DFT results

At the r2SCAN meta-GGA level, an interstitial Pd atom in tantalum metal (space group #136) (remark: not checked against measurements) shows a solution energy (against bulk Pd) of 2.51 eV.
According to DD-r²SCAN, Cr incorporated on the B sublattice in cubic boron monoarsenide (charge-state-specific ground-state geometry) (remark: not checked against measurements) has a transition level above valence band (0/-1) of 1.20 eV, a pressure coefficient of the transition level's height above the valence band (0/-1) of 6 meV/GPa and a pressure coefficient of the transition level's depth below the conduction band (0/-1) of -12 meV/GPa.
According to r²SCAN+rVV10, one He atom in non-crystalline La2Si2O7 (at one cell's bottleneck, in a ring of 3 La, 1 Si and 4 O atoms, centred 1.54 Å from the nearest atom of the undisturbed glass, closest contact He to O 2.30 Å) (remark: not checked against measurements; a learned potential made the glass; bonds of the glass change) has a barrier to permeation (highest point of the easiest path through the glass, relative to the free gas) of 0.89 eV, a barrier to diffusion (highest point of the easiest path through the glass, relative to the lowest site) of 0.93 eV and a zero-point correction to the barrier to permeation of 0.06 eV.
According to r2SCAN meta-GGA, Ru incorporated on the Al sublattice in rhodium aluminide (space group #221) has a Bader charge of Ru of 0.10 e, a magnetic moment of Ru of 1.95 μB, a relaxation volume of 4.7 Å³, a shortest Ru-Rh distance of 2.63 Å and a shortest Ru-Al distance of 2.96 Å.
At the harmonic transition-state theory on rev-vdW-DF2 level, the reaction Zr(N(CH3)2)3(Cp)* → Zr(cyclo[CCHCHCHCH])(N(CH3)2)3* + H* on Si-terminated ZrSi2(021) (axes c < a < b) (remark: this method missed its lab check on barriers) shows a log10 of the forward rate constant in s⁻¹ (200 °C) of 6.6, a log10 of the forward rate constant in s⁻¹ (300 °C) of 7.4, a log10 of the forward rate constant in s⁻¹ (400 °C) of 7.9, a log10 of the backward rate constant in s⁻¹ (300 °C, per site at unit coverages) of -1.1 and a log10 of the reaction probability per collision from the gas (300 °C) of -2.1.
According to harmonic transition-state theory on optB88-vdW//rev-vdW-DF2, the reaction Ir(C2H4)2(acac)* → Ir(C2H4)(acac)* + C2H4* on Ir(211) precovered with 2.2 B per nm² (1.82 nm² cell, acac: acetylacetonate) (remark: the same calculation in rev-vdW-DF2 missed its lab check on clean surfaces' barriers; it may split as it lands; DFT didn't follow the whole path; may be too fast, as any rise to the separated fragments isn't counted) has a log10 of the forward rate constant in s⁻¹ (200 °C) of 11.4, a log10 of the forward rate constant in s⁻¹ (300 °C) of 11.8 and a log10 of the forward rate constant in s⁻¹ (400 °C) of 12.0.
According to r²SCAN on HSE06 geometries, an O self-interstitial adjacent to Sn incorporated on the Hf sublattice in m-hafnium dioxide (charge +1, spin 1/2, about C1 symmetry, nucleus: Hf with 8 O at 2.09 to 2.27 Å, 2.16 Å from the atom with the most spin) (remark: the isotropic part lacks core polarization) has an isotropic ¹⁷⁷Hf hyperfine coupling a of -15.4 MHz and an axial ¹⁷⁷Hf hyperfine coupling b (A∥ = a + 2b) of -0.47 MHz.
At the RPBE//rev-vdW-DF2 level, the reaction RhCp(CO)2(g) + 29/6 O3(g) → Rh(s) + 7 CO2(g) + 5/2 H2O(g) (remark: this method missed its lab check, putting depositions too far uphill) shows an electronic reaction energy of -37.84 eV, a reaction free energy with each gas at 1 bar (200 °C) of -39.74 eV, a reaction free energy with each gas at 1 bar (300 °C) of -40.20 eV and a reaction free energy with each gas at 1 bar (400 °C) of -40.64 eV.